Computed values

Within r2SCAN+rVV10, bare Cu(111) with adsorbed In(acac)3 (non-dissociative adsorption, θ = 0.67 nm⁻²) (remark: partly dissociated, with a bond stretched by over 18%; at best metastable, as a reacted form is lower in r2SCAN+rVV10) is found to have a d_min(In_ads-Cu_surf) of 2.65 Å, a d_min(C_ads-Cu_surf) of 2.41 Å, a d_min(O_ads-Cu_surf) of 2.05 Å, a largest-magnitude change in In-O bond length on adsorption (signed) of 1.204 Å, a largest change in d(C–C) from the free to the adsorbed molecule of 0.030 Å and a largest-magnitude change in C-O bond length on adsorption (signed) of 0.019 Å.